DFT results

- titanium silicide (Ti₅Si₃) (No. 193), Arᵢ defect, energetically preferred site, Ar with 6 neighboring Ti: DFT (r2SCAN) Bader charge on Ar -0.43 e, volume of the Ar atom's Bader basin 15.3 Å3
- tantalum nitride (Ta₂N) (No. 162), Arᵢ defect, lowest-energy site, Ar coordinated by 6 Ta and 6 N, host Ta pushed off lattice sites: DFT (r2SCAN) Bader charge on Ar -0.34 e, volume of the Ar atom's Bader basin 13.3 Å3
- LaAlO₃ in the amorphous state, one Ar atom, at one cell's bottleneck, in a ring of 1 Al, 3 La and 4 O atoms, centred 1.14 Å from the nearest atom of the undisturbed glass, closest contact Ar to O 2.52 Å, at the transition state: r²SCAN+rVV10 (remark: a learned potential made the glass; bonds of the glass change) Ar Bader charge -0.05 e, largest shift in position of a host atom 1.62 Å, glass-network distortion energy ΔE_dist 2.35 eV, residual network strain energy once the penetrant is removed 0.04 eV